Simulation summary

According to r²SCAN+rVV10, HgMg₂Te₃ in Cc, No. 9 has a compression modulus of 40 GPa.
According to r2SCAN, AgO₃Ta in R3̄c, No. 167 has a compression modulus of 182 GPa.
At the r2SCAN level, FeO₆W₂ in Immm, No. 71 shows a compression modulus of 204 GPa.
According to r²SCAN+rVV10, O₃Rb₂Sn₂ in I2₁3, No. 199 has a compression modulus of 28 GPa.